crystal & space group & system & method & remark & result & experiment \\
\hline
fcc tin & - & +1.2% axial strain in the [111] direction & r2SCAN meta-GGA & - & average DOS within approximately ±0.2 eV of the Fermi level 0.500 states/eV per atom; average Fermi velocity 16.02 10⁵ m/s & - \\
PtNiGeSi & Pm & +2.4% biaxial strain in the (001) plane, other dimensions held & SCAN & - & average DOS within approximately ±0.2 eV of the Fermi level 0.347 states/eV per atom & - \\
tetragonal Zn$_{2}$Mn$_{3}$Cr$_{3}$C$_{2}$ & P$\bar{4}$m2 & under biaxial strain of -0.75% in the (110) plane & DFT (PBEsol) & - & average DOS within approximately ±0.2 eV of the Fermi level 0.916 states/eV per atom; spin polarisation near the Fermi level 19.75 %; maximum site-projected spin moment 2.356 μ_B & - \\
rhombohedral Ga$_{2}$In$_{3}$AsSb$_{4}$ & R3m & -2.4% equibiaxial strain in (0001), other strain components zero & vdW-DF-cx & - & average DOS within approximately ±0.2 eV of the Fermi level 0.065 states/eV per atom; E$_{strain}$ 12.59 meV/atom; mean in-plane stress σ$_{∥}$ (positive = tensile) -2.812 GPa & - \\
tetragonal Ta$_{4}$PBr & P4mm & - & SCAN & - & average DOS within approximately ±0.2 eV of the Fermi level 0.617 states/eV per atom & - \\
tetragonal PdCoFe$_{2}$ & P4/mmm & - & DFT (PBE) & - & average DOS within approximately ±0.2 eV of the Fermi level 0.714 states/eV per atom; average Fermi velocity 3.436 10⁵ m/s; spin polarisation near the Fermi level -59.49 %; maximum site-projected spin moment 2.796 μ_B & - \\
monoclinic PtTi$_{3}$Si$_{4}$ & Pm & - & LAK & - & average DOS within approximately ±0.2 eV of the Fermi level 0.550 states/eV per atom & - \\
cubic CdAg & Fd$\bar{3}$m & - & DFT-LDA & - & average DOS within approximately ±0.2 eV of the Fermi level 0.242 states/eV per atom; average Fermi velocity 15.11 10⁵ m/s & - \\
tetragonal PtCu & P4/mmm & - & DFT-LDA & doubtful & average DOS within approximately ±0.2 eV of the Fermi level 0.934 states/eV per atom & - \\
CoPd3 & P63/mmc & on the lattice of CoNi3 & DFT (PBEsol) & - & average DOS within approximately ±0.2 eV of the Fermi level 1.101 states/eV per atom; spin polarisation near the Fermi level -47.66 %; maximum site-projected spin moment 1.712 μ_B & unstrained CoPd3 (phase not stated): ordered moment 2 μB (for Co, neutron diffraction) \\
tetragonal TaTiPb$_{2}$O$_{6}$ & P4/mmm & - & r2SCAN meta-GGA & - & average DOS within approximately ±0.2 eV of the Fermi level 0.296 states/eV per atom & - \\
orthorhombic Co$_{6}$Ti$_{2}$Ta & C222 & - & DFT (PBEsol) & - & average DOS within approximately ±0.2 eV of the Fermi level 1.156 states/eV per atom; spin polarisation near the Fermi level -70.62 %; maximum site-projected spin moment 0.703 μ_B & - \\
A15 niobium-germanium & Pm$\bar{3}$n & under biaxial strain of +2% in the (110) plane & TPSS & - & average DOS within approximately ±0.2 eV of the Fermi level 1.208 states/eV per atom & - \\
hexagonal Co$_{6}$WNb & P$\bar{6}$m2 & under biaxial strain of +1.2% in the (0001) plane & LDA (VWN) & - & average DOS within approximately ±0.2 eV of the Fermi level 0.972 states/eV per atom & - \\
rhombohedral Au$_{3}$AgSe$_{2}$ & R$\bar{3}$m & - & LAK & - & average DOS within approximately ±0.2 eV of the Fermi level 0.458 states/eV per atom & - \\
tetragonal Mn$_{2}$ReCSn & P4/mmm & +1% equibiaxial strain in (001), other strain components zero & DFT (PBE) & - & average DOS within approximately ±0.2 eV of the Fermi level 0.617 states/eV per atom; spin polarisation near the Fermi level -20.75 %; maximum site-projected spin moment 1.412 μ_B & - \\